We ran r²SCAN on the Cu2GaSe2S (010) surface (Cc, #9) (Cu-terminated, with GaSeS beneath) and found that its outer atoms move out from slab middle (Cu) is -0.56 Å.
When the (110) surface of Ti3Sn (Cmcm) (ending in Ti over Sn) is calculated with r²SCAN, the outer atoms move out from slab middle (Ti) is -0.09 Å.
When the Ba2NiRhO6 (111) surface (Fm-3m, #225) (terminated by half a layer of Ni, with BaO3 beneath) is calculated with r2SCAN+U, the outer atoms move out from slab middle (Ni) is -0.63 Å.
We ran r²SCAN on the monoclinic double perovskite Sr2InNbO6 (010) surface (O-terminated, with O and Sr beneath) and found that its outer atoms move out from slab middle (O) is -0.28 Å.
We ran r²SCAN on the (111) surface of Mg5CdS6 (C2/m) (ending in Mg2S2 over MgCdS2) and found that its outer atoms move out from slab middle (S) is 0.10 Å and its outer atoms move out from slab middle (Mg) is -0.25 Å.
We ran r²SCAN on the SrCoZn2Ga (110) surface (P4/mmm, #123) (terminated by half a layer of Zn, with SrCoGa beneath) and found that its outer atoms move out from slab middle (Zn) is -0.45 Å.
We ran r2SCAN+U on the Na2Ni(SeO4)2·2H2O (01-2) surface (P-1, #2) (H-terminated, with H, 2 O and Na beneath) and found that its outer atoms move out from slab middle (H) is -0.19 Å.
When the ordered Zr0.5Ti0.5N (0001) surface (R-3m, #166) (terminated by half a layer of Zr, with N beneath) is calculated with r²SCAN, the outer atoms move out from slab middle (Zr) is -0.26 Å.
When the Ti5Sn3 (10-10) surface (P63/mcm, #193) (Sn-terminated, with Ti beneath) is calculated with r²SCAN, the outer atoms move out from slab middle (Sn) is 0.10 Å.
When the Ca3Co2O6 (11-1) surface (C2/c, #15) (terminated by 2 Ca, with 2 O beneath) is calculated with r2SCAN+U, the outer atoms move out from slab middle (Ca) is -0.23 Å.
When the triclinic calcium arsenate fluoride apatite (100) surface (terminated by half a layer of Ca, with 2 O, O and Ca3As3O4F beneath) is calculated with r²SCAN, the outer atoms move out from slab middle (Ca) is -0.27 Å.
When the (011) face of strontium thioaluminate (SrAl2S4) (Cccm, #66) (terminated by 2 S, with Al beneath) is calculated with r²SCAN, the outer atoms move out from slab middle (S) is 0.06 Å.
When the UFe2Si2 (103) surface (I4/mmm, #139) (Fe-terminated, with Si beneath) is calculated with r²SCAN, the outer atoms move out from slab middle (Fe) is -0.52 Å.
We ran r2SCAN+U on the Ca5MnO6 (201) surface (C2/m, #12) (terminated by half a layer of Mn, with O beneath) and found that its outer atoms move out from slab middle (Mn) is -0.27 Å.
When the (001) surface of MgB2S4O16 (C2/c) (ending in O over SO) is calculated with r²SCAN, the outer atoms move out from slab middle (O) is 0.02 Å.
We ran r²SCAN on the (001) surface of BaZn2Al2 (I4/mmm) (ending in half a plane of Ba over Zn) and found that its outer atoms move out from slab middle (Ba) is -0.15 Å.